r²SCAN run on FeNiIr2 [I-4m2] finished: Re(ε) at 633 nm = -2.1, imaginary part of the relative permittivity at 633 nm = 47
r2SCAN+rVV10 shifted to the HSE06 gap run on C₈H₃₄Al₂N₆O₁₆P₄ [P1̄] finished: n(0) = 1.55, electronic dielectric constant = 2.39, index of refraction n for 589 nm light = 1.56, Δn (long-wavelength limit) = 0.008, Δn(589 nm) = 0.008, Abbe number (νd) = 82